Crystal	Space group	Method	Result
SrZrSb	P4/nmm	r2SCAN+rVV10	elastic constant C11 99.9 GPa; elastic constant C12 55.8 GPa; elastic constant C13 27.4 GPa; elastic constant C33 86.9 GPa; elastic constant C44 31.1 GPa; elastic constant C66 52.2 GPa
Zr3Ir2Au3	P-62m	r²SCAN	real dielectric function ε_1(633 nm) -0.31; imaginary dielectric function ε_2(633 nm) 16